r2SCAN meta-GGA run on BaCuGaF6 in No. 5 finished: r2SCAN gap without the coupling = 1.78 eV
r²SCAN+rVV10 run on C7H7NO5S in No. 2 finished: mean Bader basin volume (C) = 10.2 Å³, mean Bader basin volume (H) = 5.7 Å³, mean Bader basin volume (O) = 16.7 Å³, mean Bader basin volume (N) = 7.1 Å³, mean Bader basin volume (S) = 5.6 Å³
r2SCAN meta-GGA run on SrPt2Zn5 in No. 71 finished: field gradient Vzz (Sr) = 7.91 ×10²¹ V/m², field gradient's asymmetry (Sr) = 0.12, quadrupole coupling size (Sr) = 58.3 MHz, highest NQR line (Sr) = 9.71 MHz
r²SCAN shifted to the HSE06 gap run on Pb2MgTeO6 in R-3 finished: onset of direct absorption at 1 per μm = 4.48 eV, computed onset above band gap = 0.45 eV, onset of direct absorption at 10 per μm = 4.78 eV, direct absorption at 589 nm = 0.00 per μm, efficiency of an ideal solar cell 0.5 μm thick by direct absorption = 0.0 %